crystal  space group  method  minimum optical phonon frequency ω_min at the Γ point (imaginary modes negative) [cm^-1]
monoclinic ordered Ge0.75Si0.25  P21/m, monoclinic  CHGNet 0.3.0 (machine-learned potential)  26.67
PbCd2SSe2  Imm2  vdW-DF2  23.34